At the PET-MAD-S 1.6 (machine-learned potential) level, La2AgAs (#63) shows a V/N of 30.2 Å³ per atom. At the GGA-PBEsol level, a (110)-oriented Ag2BiSbSe4 surface (#74) (8.6 Å thin film) shows an IP of 4.50 eV.